First-principles data

Within PBE, CoFe (Cmmm) is found to have a net magnetic moment of 2.14 μB per atom. Measurements on CoFe (phase not stated) find a saturation moment per atom of 2.4 μB (293 K).
Neutral hydrogen in an interstitial position (Hᵢ) in rutile stannic oxide (P4₂/mnm) (24-atom cell) was studied in mBJ, where its computed widest gap near the Fermi level equals 2.289 eV and its computed gap between filled and empty levels equals 0.000 eV. Experiment gives undoped SnO2 (P42/mnm) a band gap of 3.6 eV (bulk).
A neutral sulfur antisite on the selenium site (S(Se)) (site 1 of 3) in trigonal Zn₆S₂Se₃Te (P3m1) (36-atom cell) was studied in PBEsol, where its computed widest gap near the Fermi level equals 0.235 eV and its computed gap between filled and empty levels equals 0.235 eV.
rhombohedral ordered Na₀.₅Li₀.₅Ta₀.₅Nb₀.₅S₃ (R3) was studied in MACE-MPA-0 (machine-learned potential) (remark: doubtful: the cell and its end members may not have kept one structure), where its energy of mixing from Li2TaNbS6 and Na2TaNbS6 in the R3 structure equals 7.995 meV/atom.
Within PBE, the (110) surface of zinc-blende InSb (F-43m) (7.0 Å film) is found to have a mean distance to the nearest neighbour of 2.866 Å, a distance between the film's outermost nuclei of 5.234 Å and a shortest distance between two atoms of 2.853 Å.
A neutral lanthanum interstitial (Laᵢ) in tetragonal La₂MnSb₄ (P4̄m2) (28-atom cell, from the pure elements) was studied in vdW-DF (remark: doubtful: it includes the strain energy of another functional's geometry), where its formation energy equals 1.35 eV.
A thin film exposing the (010) face of HfSnO₄ (about 10 Å thick ({110} on the underlying tetragonal axes), with Se for the outermost O) was studied in PBE, where its density of states within about 0.2 eV of the Fermi level equals 0.077 states/eV per atom.
An antimony atom occupying a sulfur lattice site (Sb(S)) in tetragonal RbLiS (P4/nmm) (1 in 8) was studied in r2SCAN, where its computed widest gap near the Fermi level equals 2.306 eV and its computed gap between filled and empty levels equals 0.000 eV.
Within PBE+D3(BJ), a neutral selenium monovacancy (V(Se)) in trigonal ordered SnSSe₀.₅Te₀.₅ (P3m1) (24-atom cell) is found to have a density of states within about 0.4 eV of the Fermi level of 0.297 states/eV per atom.
A neutral antimony antisite on the indium site (Sb(In)) (site 6 of 6) in trigonal In₆AsSb₅ (P3m1) (36-atom cell, from the pure elements) was studied in LDA (remark: doubtful: it includes the strain energy of another functional's geometry), where its formation energy equals 1.39 eV.
Within PBE, rhombohedral ZrNbC₂ (R3̄m) is found to have a lattice constant a of 3.240 Å and a lattice constant c of 15.94 Å.
Within PBE+D4, a (001)-oriented surface of tetragonal LiAg (I4₁/amd) (9.1 Å film) (remark: doubtful: it includes the strain energy of another functional's geometry) is found to have a surface energy of 0.89 J/m².
orthorhombic ordered GeZr₀.₅Ti₀.₅O₄ (C222) was studied in PBEsol, where its volume equals 11.7 Å³ per atom.
Within r²SCAN+D3(BJ), a sheet of InSbSe3 (R3m) (1 layer) is found to have a mean distance to the nearest neighbour of 2.758 Å, a height between the outermost atoms of 6.556 Å and a lattice constant a of 3.997 Å.
Within PBE, a (0001)-oriented surface of rhombohedral Ni₃S₂ (nickel subsulphide) (R32) (7.0 Å film) is found to have a surface energy of 1.40 J/m².
Within SevenNet-l3i5 (machine-learned potential), a (112̄0)-oriented surface of hexagonal CaCuP (P6₃/mmc) (6.0 Å film) is found to have a surface energy of 1.04 J/m².
Within PBE+D3(BJ), a neutral fluorine monovacancy (V(F)) (1-fold site) in tetragonal BiF₅ (bismuth(V) fluoride) (I4/m) (24-atom cell) is found to have a mean outward shift of the defect site's first shell of neighbours of 0.428 Å and a largest shift of a host atom of 0.467 Å.
hexagonal chromium disilicide was studied in PBEsol, where its computed smallest direct gap equals 0.493 eV. Experimentally, it has a smallest direct gap of 0.67 eV (optical absorption).
An antimony atom occupying a selenium lattice site (Sb(Se)) (site 2 of 4) in trigonal HfMoSe₄ (P3̄m1) (4.17% Sb) was studied in PBE+D3(BJ), where its density of states within about 0.4 eV of the Fermi level equals 0.301 states/eV per atom.
Within SevenNet-l3i5 (machine-learned potential), monoclinic ordered Hf₀.₅Zr₀.₅O₂ (P2₁/m) is found to have a volume of 11.5 Å³ per atom.
A (0001)-oriented surface of α-quartz silicon dioxide (9.1 Å film) was studied in PW91, where its electron affinity equals 4.79 eV. As measured, SiO2 (amorphous) has an electron affinity of 0.9 eV (300 K, approximate).
orthorhombic CoAuGeSi (Pmn2₁) was studied in RPBE, where its computed band gap equals 0.00 eV.
orthorhombic SnGeSiN₄ (I2₁2₁2₁) was studied in PBEsol, where its lattice constant a equals 6.800 Å, its lattice constant b equals 6.939 Å and its lattice constant c equals 6.989 Å.
Within PBE, a sheet of SnBiSbTe4 is found to have an electron affinity of 4.22 eV.
Within LDA, a (100)-oriented surface of marcasite-type ruthenium diarsenide (Pnnm) (13.6 Å film) is found to have a work function of 5.00 eV.
The (100) surface of PtNiGeSi (Pmn21) (3.5 Å film) was studied in PET-OMat-S (machine-learned potential), where its surface energy equals 1.01 J/m².
Within PBEsol, a thin film exposing the (010) face of TiSi (titanium monosilicide) (about 8 Å thick, with Ta for the outermost Ti) is found to have a density of states within about 0.2 eV of the Fermi level of 0.687 states/eV per atom.
Within PET-OMat-S (machine-learned potential), Ga4AlAs5 (I-4) is found to have a volume of 23.8 Å³ per atom.
Within r2SCAN, the (100) surface of α-TiO (C2/m) (16.7 Å film) is found to have a work function of 3.24 eV. As measured, TiO (phase not stated) has a work function of 4.7 eV (photoemission spectroscopy).
Within PET-OMat-S (machine-learned potential), a neutral indium antisite on the phosphorus site (In(P)) in rhombohedral ordered In₀.₅Al₀.₅P₀.₂₅As₀.₇₅ (R3m) (32-atom cell, from the pure elements) is found to have a formation energy of 2.24 eV.
The (11-20) surface of ilmenite-type ZnGeO3 (R-3) (7.6 Å film) was studied in PET-MAD-S 1.6 (machine-learned potential), where its surface energy equals 1.32 J/m².
Within PBEsol+D3(BJ), a two-dimensional (2D) nanosheet of β-gallium(II) selenide (1 layer) is found to have an electron affinity of 3.61 eV. Measurements on GaSe (phase not stated) find an electron affinity of 3.35 eV.